{"compound": "3C-SiC", "space_group": "F-43m", "system": "Co on C's site, charge +1, Co relaxed off the site, like an interstitial beside a vacancy, no free-carrier scattering, 1e20 defects/cm³", "method": "PBEsol (partly with r2SCAN force constants) + T-matrix and Boltzmann transport", "remark": "the same calculation in r2SCAN missed its lab check on dopants that give free carriers; the defect's scattering is probably a little low; from a small supercell, whose images affect the defect strongly; rough, as a distortion around the defect is nearly unstable", "mean phonon-defect scattering rate τ⁻¹ at a frequency of 2 THz [ns⁻¹]": 430, "mean phonon-defect scattering rate τ⁻¹ at a frequency of 3 THz [ns⁻¹]": 14, "mean phonon-defect scattering rate τ⁻¹ at a frequency of 4 THz [ns⁻¹]": 19, "mean phonon-defect scattering rate τ⁻¹ at a frequency of 6 THz [ns⁻¹]": 230, "mean phonon-defect scattering rate τ⁻¹ at a frequency of 8 THz [ns⁻¹]": 170, "mean phonon-defect scattering rate τ⁻¹ at a frequency of 12 THz [ns⁻¹]": 160}